Calculated properties

At the r2SCAN level, Bi2 Ni1 Pd8 Pt1 in C2/m (P = 3 GPa) shows an a of 9.289 Å, a b of 8.498 Å, a c of 4.884 Å, a theoretical density of 13.35 g/cm³, an average nearest-neighbor distance ⟨dNN⟩ of 2.770 Å and a minimum first-shell distance around Ni of 2.763 Å.
At the PBEsol level, Ge1 Si1 in Pmma (ε_biax = +3% in the (010) plane) shows a cell volume per atom of 22.3 Å³ per atom.
According to r2SCAN, Lu2In3Ga3N8 in P3m1 (on the lattice of Sc2In3Ga3N8) has a lowest optical phonon frequency at Γ (imaginary shown as negative) of 31.27 cm-1.
According to LDA, In2B2P3As in R3m has a lowest optical phonon frequency at Γ (imaginary shown as negative) of 26.06 cm-1.